Formula	Space group	System	Theory	Remark	Effective defect formation energy in the stoichiometric compound at low temperature [eV]
AuAl	P21/m	Al on Au's site, the 2e Au site whose nearest neighbor is Al at 2.61 Å, cell with β = 92°	RPBE + dilute-defect thermodynamics	not checked against measurements	0.71
Al8Mo3	C2/m	interstitial Al, cell with β = 101°	RPBE + dilute-defect thermodynamics	not checked against measurements; a host atom left its site as it relaxed; may not be converged with the cell's size	3.50
RuAl	Pm-3m	interstitial Al, having pushed one Ru off its site	r²SCAN + dilute-defect thermodynamics	not checked against measurements; may not be converged with the cell's size; may depend on the cell's size	5.36
calcium monosilicide	Cmcm, #63	Ca-site vacancy (VCa)	RPBE + dilute-defect thermodynamics	not checked against measurements	1.24